TiInAl2N4 (Pm) | HSE06 | net magnetization 0.11 μ_B/atom